Formula & Symmetry & Theory & Result \\
\hline
La4Cu2Fe2O11 & #6 & r²SCAN+rVV10 & theoretical density 6.87 g/cm³; energy relative to competing phases 56 meV atom⁻¹; cohesive energy 6.11 eV/atom \\
Sc3Ir5Ga2 & #166 & PBE & theoretical density 13.13 g/cm³; energy relative to competing phases 9 meV atom⁻¹; cohesive energy 6.25 eV/atom; Fermi-level density of states 0.08 per eV per atom \\
Li2Sr2MnO4F3 & #113 & r²SCAN+U & theoretical density 3.77 g/cm³; energy relative to competing phases 69 meV atom⁻¹ \\
RhTeI & P3m1 & r²SCAN+D4 & theoretical density 7.06 g/cm³; energy relative to competing phases 27 meV atom⁻¹ \\